Simulation summary

Calculations on CaZnSnAs2 (Cmc21) with r2SCAN shifted to the HSE06 gap yield a n(0) of 3.53, a high-frequency dielectric constant ε_∞ of 12.5, a refractive index at a wavelength of 589 nm of 4.68, a zero-frequency electronic birefringence Δn(0) of 0.106, a birefringence value (Δn) at λ = 589 nm of 0.815 and a direct absorption onset at α = 1 μm⁻¹ of 1.50 eV. Calculations on Rb2NaBAs2 (C2/m, No. 12) with r2SCAN+rVV10 yield a b-axis hole mass m_h,b of 0.86 m_e, a hole mass 6° off [101] of 2.9 m_e and a hole mass 6° off [10−1] of 11 m_e. With DFT-r2SCAN, we obtain for TiPd5Al2 (I4/mmm, No. 139) (remark: metallic, and in good metals electrons carry most of the heat) a B/G of 2.77, a longitudinal sound velocity of 5.45 km s⁻¹, a speed of sound (transverse waves) of 2.69 km s⁻¹, a v_m of 3.02 km s⁻¹, a characteristic Debye temperature Θ of 369 K and an amorphous limit of the lattice thermal conductivity of 1.0 W/m-K. With r2SCAN+rVV10, we obtain for C8H6N6O5 (P-1, No. 2) a B/G of 2.91, a longitudinal sound velocity of 3.39 km s⁻¹, a speed of sound (transverse waves) of 1.65 km s⁻¹, a v_m of 1.85 km s⁻¹, a characteristic Debye temperature Θ of 256 K and an amorphous limit of the lattice thermal conductivity of 0.80 W/m-K.